DFT results

[HSE] argutite (GeO2), Y incorporated on the Ge sublattice (Y_Ge), Q = +1, S = 1, pseudo-C2v symmetry: total spin population on the Ge atoms = -0.04 electrons, total spin population on the O atoms = 2.05 electrons, total spin population on the Y atoms = -0.01 electrons
[DD-PBE0 on HSE06 geometries] α-Ge, P–vacancy pair (E center) (P_Ge–V_Ge), lattice parameters fixed at measured values, defect charge -2, total spin 1/2, approximate point group Cs (remark: probably depends on the cell's size; sensitive to the k-mesh): total spin population on the Ge atoms = 0.99 electrons, total spin population on the P atoms = 0.01 electrons